Within HSE06 ΔSCF on HSE06+D3(BJ) geometries, an O atom (bonded to 2 Si at 1.62 to 1.63 Å with an angle of 133°; 7.9 Å into the amorphous SiO2 from the interface) in a stack of amorphous SiO<sub>2</sub> on single-layer MoS<sub>2</sub> (remark: atoms' shifts narrowly missed their lab check; one small model of the interface) is found to have an O 1s core-electron binding energy shift (ΔCEBE), with the a-SiO<sub>2</sub> interior average set to zero of -0.01 eV. Within r²SCAN, interstitial N in monoclinic ZrO2 in P21/c (charge +1, C1 symmetry, local vibrational mode: the only one) (remark: its lab check passed, but had no case like this) is found to have a harmonic vibrational wavenumber of 884 cm^-1, a ν̃_harm (¹⁴N → ¹⁵N at the defect's N) of 869 cm^-1 and a harmonic vibrational frequency with ¹⁸O substituted for ¹⁶O at an O site 1.45 Å from the defect N atom of 869 cm^-1. Within harmonic transition-state theory on r2SCAN+rVV10//rev-vdW-DF2, MoCl<sub>4</sub>* + Si* -> MoCl<sub>3</sub>* + SiCl* on Mo (321) (remark: the same calculation in rev-vdW-DF2 missed its lab check on barriers; close to its periodic image, so may depend on the cell's size; a reactant or product has no intact minimum) is found to have a base-10 logarithm of the per-site forward rate constant in s⁻¹ at 200 °C and unit coverages of -4.3, a base-10 logarithm of the per-site forward rate constant in s⁻¹ at 300 °C and unit coverages of -1.4 and a base-10 logarithm of the per-site forward rate constant in s⁻¹ at 400 °C and unit coverages of 0.7. A Zn atom (bonded to 4 O; 3.84 Å from the defect) at an O vacancy holding one H (charge -1; as H on metal; the missing O was bonded to 4 Zn; nearest metals Zn at 1.3 Å, Zn at 1.7 Å, Zn at 1.7 Å, Zn at 2.8 Å and In at 3.3 Å) in amorphous ternary oxide containing indium and zinc in a mole ratio of 1 to 3 was studied in LAK on r2SCAN geometries (remark: such values missed their lab check; a learned potential made the glass; it may ionize in a larger cell; metals trap two of the electrons, and in HSE06 such forms are almost never as stable as charge +1; includes a lasting rearrangement of the glass), where its nuclear quadrupole coupling constant C_Q of ⁶⁷Zn equals -24.0 MHz. Within rev-vdW-DF2, cyclo[CH<sub>2</sub>CH<sub>2</sub>CH<sub>2</sub>CH<sub>2</sub>CHCH] adsorbed on the Si-terminated (112) surface of tetragonal WSi<sub>2</sub> is found to have a change in zero-point vibrational energy (ZPVE) upon adsorption of 0.04 eV, a net adsorbate charge (Bader partitioning of the electron density) of -1.14 e, a work function change upon adsorption at one adsorbate per 1.24 nm² of -0.41 eV and a highest unscaled harmonic adsorbate frequency ω<sub>max</sub> of 2966 cm^-1. An In atom (neighbours O at 2.07, 2.09, 2.20, 2.22 and 2.32 Å; nearest metal Zn at 2.82 Å; 5.71 Å from the defect) at an O vacancy holding one H (charge 0; as H on metal; the missing O was bonded to 1 In, 1 Ga and 1 Zn; nearest metals Zn at 2.1 Å, Ga at 2.2 Å, In at 2.3 Å, Zn at 2.8 Å and In at 3.0 Å) in low-density non-crystalline InGaZnO<sub>4</sub> (mass density 5.24 g/cm³) was studied in HSE06 on r2SCAN geometries (remark: a learned potential made the glass; this form is never the stable one in HSE06), where its s-channel spin population in the atom's projector augmented-wave sphere equals 0.002 electrons, its atomic p spin population (PAW sphere) equals 0.000 electrons and its local d spin magnetization in the PAW sphere equals 0.000 electrons. wz-GaN:Ca,Ti with 25% Ca and 25% Ti as percentages of all cation sites (zero pressure, one Ga<sub>24</sub>Ca<sub>12</sub>Ti<sub>12</sub>N<sub>48</sub> SQS, single-domain state) was studied in r²SCAN (remark: not checked against measurements), where its piezoelectric stress coefficient e<sub>33</sub> equals 1.42 C/m², its piezoelectric stress coefficient e<sub>31</sub> equals -0.44 C/m², its piezoelectric stress coefficient e<sub>15</sub> equals -0.24 C/m² and its effective e<sub>31</sub> of a clamped film equals -1.24 C/m². Within DD-PBE0 on HSE06 geometries, interstitial Mo in monoclinic HfO2 in P21/c (charge -1, spin 1/2, about C1 symmetry, nucleus: Hf with 7 O at 2.12 to 2.27 Å and 1 Mo at 2.53 Å, 2.53 Å from the atom with the most spin) is found to have a N↑ − N↓ in the atom's Voronoi cell of -0.014 electrons. Cu4 Ge2 Hf3 in P-62m, #189 (DFT-r2SCAN optimised crystal structure) was studied in PBEsol + Boltzmann transport with a constant mean free path (remark: the same calculation in r2SCAN missed its lab check), where its Hall carrier density at 295 K from the absolute value of the average Hall coefficient equals 1.11 ×10²² cm⁻³ and its Hall-effect mobility at 295 K per nm of carrier mean free path equals 1.90 cm² V⁻¹ s⁻¹. Within harmonic transition-state theory on RPBE//rev-vdW-DF2, the reaction Ni(CH2CHCH2)(Cp)* → Ni(cyclo[CCHCHCHCH])(CH2CHCH2)* + H* on Al/Ni-terminated NiAl(110) precovered with 0.6 Ni(Cp) per nm² (lateral cell area: 1.64 nm²) (remark: DFT didn't follow the whole path; the reactant is unbound in this method, so this means little) is found to have a log10 of the forward rate constant in s⁻¹ at 200 °C of -0.5, a log10 of the forward rate constant in s⁻¹ at 300 °C of 1.7 and a log10 of the forward rate constant in s⁻¹ at 400 °C of 3.3. the reactant complex of the gas-phase insertion IrCl(CO)3 + SiH2 → Ir(SiH2Cl)(CO)3 (singlet) was studied in PBE0-D3(BJ)//ωB97X-D3(BJ) (remark: not checked against measurements), where its H(298 K) − ΣH(free reactants, 298 K) equals -172.3 kJ/mol. Within r2SCAN+rVV10, the reaction Ti(NMe2)4 → Ti(NMe2)3* + NMe2* (Ti(NMe2)4 = tetrakis(dimethylamido)titanium) on clean (111) surface of copper (slab cell with a surface area of 0.88 nm²) (remark: crowded by its periodic images) is found to have a partial charge of the reacting Ti atom at the transition state from Bader analysis of 1.91 e and a partial charge of the reacting N atom at the transition state from Bader analysis of -1.11 e. Within rev-vdW-DF2, HBr on the Si-terminated C49-TiSi<sub>2</sub>(021) surface (a < c < b) (remark: this method missed its lab check on binding energies; some starts fell apart, so it may be short-lived) is found to have an adsorption free energy in the harmonic approximation at 200 °C and 10 Pa of 0.75 eV, an adsorption free energy in the harmonic approximation at 300 °C and 10 Pa of 0.96 eV and an adsorption free energy in the harmonic approximation at 400 °C and 10 Pa of 1.16 eV. Within PBEsol ΔSCF on r2SCAN geometries, a B monovacancy in cubic BAs in F-43m, #216 (charge -3, atom: B with 4 As at 2.05 to 2.08 Å, 3.4 Å from the defect) (remark: such values missed their lab check, which had only other elements) is found to have a B 1s binding energy shift with respect to the pristine bulk of -1.27 eV. An O atom (bonded to 1 Ga and 2 Zn; to 1 Ga and 3 Zn without the defect; 3.17 Å from the defect) at an O vacancy holding two H (charge 0; as two H on metals; the missing O was bonded to 1 Ga and 3 Zn; nearest metals Zn at 1.6 Å, Ga at 1.9 Å, Zn at 1.9 Å, Zn at 3.0 Å and Zn at 3.2 Å) in amorphous Ga-Zn oxide (Ga:Zn = 1:2) was studied in r²SCAN (remark: not checked against measurements; a learned potential made the glass; with the core hole its sign may differ), where its initial-state O 1s core-level shift (CLS) from the mean O binding energy in the defect-free film equals -0.26 eV and its O 1s BE shift (initial state only, same atom, defective minus pristine) equals 0.00 eV. Within rev-vdW-DF2, one zinc atom incorporated on the molybdenum sublattice of Mo<sub>3</sub>Si at 4.1 Å below the silicon-terminated (110) face (remark: this method missed its lab check on pure metals) is found to have a substitutional energy of Zn at the Mo site (μ_Zn and μ_Mo from the pure solids) of 1.67 eV.